First-principles data

HSE06 run on orthorhombic TlPbBr3 [Cmcm] finished: calculated min. direct gap = 3.26 eV
HSE06 run on cubic KTlF2 [Fm-3m] finished: calculated VBM–CBM gap = 5.79 eV